First-principles data

Task: estimate the r²SCAN result for a Ga atom (bonded to 4 O at 1.81 to 1.92 Å) in amorphous Ga-Zn-O with Ga:Zn = 5:1 (defect-free, quenched sample 6) (remark: such values missed their lab check; a learned potential made the glass).
Answer: nuclear quadrupole coupling constant C_Q of ⁷¹Ga -20.8 MHz and EFG asymmetry parameter η 0.68

Task: estimate the LAK on r2SCAN geometries result for a Ga atom (bonded to 4 O; 3.68 Å from the defect) at an O vacancy (charge +2; the missing O was bonded to 2 In and 1 Ga; nearest metals Ga at 2.1 Å, In at 2.2 Å, In at 2.4 Å, Ga at 2.9 Å and Ga at 3.4 Å) in amorphous In-Ga oxide (In:Ga = 1:2) (remark: such values missed their lab check; a learned potential made the glass).
Answer: nuclear quadrupole coupling constant C_Q of ⁷¹Ga 11.9 MHz

Task: estimate the HSE06 on r2SCAN geometries result for a Ga atom (bonded to 6 O; 3.70 Å from the defect) at interstitial H (charge -1; as H on metal; nearest metals Ga at 1.6 Å, Ga at 2.8 Å, Ga at 2.9 Å, Ga at 3.0 Å and Ga at 3.2 Å) in amorphous Ga2O3 (remark: such values missed their lab check; a learned potential made the glass; usually not the lowest form at this charge).
Answer: nuclear quadrupole coupling constant C_Q of ⁷¹Ga -20.0 MHz

Task: estimate the HSE06 on r2SCAN geometries result for a Ga atom (bonded to 4 O; 3.94 Å from the defect) at an O vacancy (charge 0; the missing O was bonded to 2 Ga and 1 Zn; nearest metals Ga at 1.4 Å, Ga at 1.7 Å, Zn at 2.1 Å, Ga at 3.5 Å and Ga at 3.8 Å) in amorphous Ga-Zn oxide (Ga:Zn = 2:1) (remark: such values missed their lab check; a learned potential made the glass).
Answer: nuclear quadrupole coupling constant C_Q of ⁷¹Ga 25.1 MHz

Q: What does r²SCAN give for a Ga atom (bonded to 6 O; to 5 O without the defect; 2.57 Å from the defect) at an O vacancy (charge +2; the missing O was bonded to 1 In and 2 Ga; nearest metals In at 1.9 Å, Ga at 2.0 Å, Ga at 2.6 Å, Ga at 2.7 Å and In at 3.3 Å) in amorphous In-Ga-O with In:Ga = 1:5 (remark: such values missed their lab check; a learned potential made the glass; includes a lasting rearrangement of the glass)?
A: The nuclear quadrupole coupling constant C_Q of ⁷¹Ga is -11.3 MHz and the EFG asymmetry parameter η is 0.12.

Q: What does r²SCAN give for a Ga atom (bonded to 5 O at 1.83 to 2.17 Å) (the lower in coupling of 2 such) in amorphous oxide with a metal composition of In:Ga:Zn = 1:4:1 (defect-free, quenched sample 7) (remark: such values missed their lab check; a learned potential made the glass)?
A: The nuclear quadrupole coupling constant C_Q of ⁷¹Ga is 17.8 MHz and the EFG asymmetry parameter η is 0.34.